At the GGA-PBEsol level, the (010) surface of Ge2Sb2Se5 in Cm (11.2 Å film) shows an electron affinity of 4.02 eV.
At the r²SCAN+D3(BJ) level, the (110) surface of Li2VO2F in C2/m (7.9 Å film) shows an electron affinity of 2.55 eV.
In experiments on CdSnP2 (chalcopyrite, I-42d), the electron affinity is 4.41 eV. According to r2SCAN meta-GGA, the (110) surface of chalcopyrite CdSnP2 in I-42d (4.2 Å film) has an electron affinity of 4.16 eV.
According to r2SCAN meta-GGA, a thin (010)-oriented layer of indium monoiodide (≈12 Å thick, In → Tl substitution at the outermost In sites) has an electron affinity of 2.64 eV.
In the lab, V2O5 (Pmmn) shows an electron affinity of 6.46 eV. At the DFT-LDA level, the (010) surface of α-V2O5 in Pmmn (5.8 Å film) shows an electron affinity of 5.49 eV.
At the GGA-PBEsol level, a (001)-oriented surface of γ-aluminum trihydride (8.6 Å thick film) shows an electron affinity of 3.58 eV.
At the HSE06@PBE level, a (010)-oriented surface of cotunnite (plumbous chloride) in Pnma, #62 (6.7 Å thick film) shows an electron affinity of 4.23 eV.
At the HSE06@PBE level, a neutral C monovacancy (V_C) (next to 2 Ge and 1 Sn) in a sheet of ordered Sn0.5Ge0.5C (supercell size: 32 atoms) shows an electron affinity of 3.69 eV.